Calculated properties

Cd3BeS4 in P-43m, No. 215 by r2SCAN + spin-orbit coupling → valence spin splitting 0.00 meV, valence spin splitting coefficient α 0.09 eV Å, conduction spin splitting 0.00 meV
C2H8FN4O4P in Cc, No. 9 by r2SCAN + spin-orbit coupling → valence spin splitting 0.00 meV, conduction spin splitting 0.00 meV
HfZrSe6 in Pm, No. 6 by r2SCAN + spin-orbit coupling → valence spin splitting 0.00 meV, valence spin splitting coefficient α 0.06 eV Å, conduction spin splitting 3 meV
Cs2YbBr4 in I4/mmm by r2SCAN + spin-orbit coupling → valence spin splitting 0.00 meV, valence spin splitting coefficient α 0.00 eV Å, conduction spin splitting 0.00 meV, conduction spin splitting coefficient α 0.00 eV Å
Cs2SrThSe4 in P2/m by r2SCAN + spin-orbit coupling → valence spin splitting 0.00 meV, valence spin splitting coefficient α 0.00 eV Å, conduction spin splitting 0.00 meV, conduction spin splitting coefficient α 0.00 eV Å
Na6O(PO4)Br in F-43m by r2SCAN + spin-orbit coupling → valence spin splitting 8 meV, conduction spin splitting 0.00 meV
Ca2Ag3AsO6 in C2/m by r2SCAN + spin-orbit coupling → valence spin splitting 0.00 meV, valence spin splitting coefficient α 0.00 eV Å, conduction spin splitting 0.00 meV, conduction spin splitting coefficient α 0.00 eV Å
Li2ZrBr6 in P-31m, No. 162 by r2SCAN + spin-orbit coupling → valence spin splitting 0.00 meV, valence spin splitting coefficient α 0.00 eV Å, conduction spin splitting 0.00 meV, conduction spin splitting coefficient α 0.00 eV Å
CsSbSiS4 in P21/m by r2SCAN + spin-orbit coupling → valence spin splitting 0.00 meV, valence spin splitting coefficient α 0.00 eV Å, conduction spin splitting 0.00 meV, conduction spin splitting coefficient α 0.00 eV Å
AgMg2F5 in Cmcm, No. 63 by r2SCAN + spin-orbit coupling → valence spin splitting 0.00 meV, valence spin splitting coefficient α 0.00 eV Å, conduction spin splitting 0.00 meV, conduction spin splitting coefficient α 0.00 eV Å
PtGeSe3 in C2/m, No. 12 by r2SCAN + spin-orbit coupling → valence spin splitting 0.00 meV, valence spin splitting coefficient α 0.00 eV Å, conduction spin splitting 0.00 meV, conduction spin splitting coefficient α 0.00 eV Å
AgScTe2 in R3m, No. 160 by r2SCAN + spin-orbit coupling → valence spin splitting 0.00 meV, valence spin splitting coefficient α 0.07 eV Å, conduction spin splitting 0.00 meV, conduction spin splitting coefficient α 0.14 eV Å
CsK2AsF6 in P21/c, No. 14 by r2SCAN + spin-orbit coupling → valence spin splitting 0.00 meV, valence spin splitting coefficient α 0.00 eV Å, conduction spin splitting 0.00 meV, conduction spin splitting coefficient α 0.00 eV Å
C6H12F6N2OSi in P21, No. 4 by r2SCAN + spin-orbit coupling → valence spin splitting 0.00 meV, conduction spin splitting 0.00 meV
C17H19N in P-1, No. 2 by r2SCAN + spin-orbit coupling → valence spin splitting 0.00 meV, valence spin splitting coefficient α 0.00 eV Å, conduction spin splitting 0.00 meV, conduction spin splitting coefficient α 0.00 eV Å
K3GaSb2 in Ibam, No. 72 by r2SCAN + spin-orbit coupling → valence spin splitting 0.00 meV, valence spin splitting coefficient α 0.00 eV Å, conduction spin splitting 0.00 meV, conduction spin splitting coefficient α 0.00 eV Å